DFT results

| Compound | Symmetry | System | Theory | Remark | Result | observed |
|---|---|---|---|---|---|---|
| CuSnO2 | P4mm, #99 | ultrathin sheet, 1 layer | LDA | - | formation enthalpy -0.9 eV per atom | - |
| Ti2AlC MAX phase | P63/mmc | (11-20) surface, 4.6 Å film | r2SCAN | - | electron work function 3.8 eV | - |
| NaAgLi2Se2 | P-4m2, #115 | - | PBE | - | D_calc 3.888 g cm⁻³; average nearest-neighbor distance 2.750 Å; avg. distance from Na to its 4 NNs 2.786 Å; avg. distance from Ag to its 4 NNs 2.732 Å | - |
| In3GaSe3S | P3m1 | under -2% of biaxial strain in the (0001) plane (on the ordered crystal's own axes) | HSE06 | - | theoretical width of the largest electronic gap close to EF 1.672 eV; theoretical HOMO-LUMO energy gap ΔEHL 1.672 eV | - |
| Ti5CN4 | R-3m, #166 | neutral N vacancy defect (Vac_N) (site 2 of 2), 40-atom cell | PBEsol | - | mean radial displacement of the defect's first coordination shell (positive outward) 0.067 Å; maximum displacement of a host atom from its unrelaxed position 0.067 Å | - |
| InGaS3 | R32 | (10-10) surface, 3.7 Å film | PBE+D4 | - | electron affinity χ 4.4 eV | - |
| nevskite (BiSe) | - | - | PBE+D3(BJ) | - | lattice parameter a 4.223 Å; lattice parameter c 22.60 Å | a = 5.99 Å (298 K) |
| PtSi4 | P4/nbm, #125 | - | PBE | doubtful | density of states N(E) averaged over approximately EF ± 0.2 eV 0.291 states/eV per atom | - |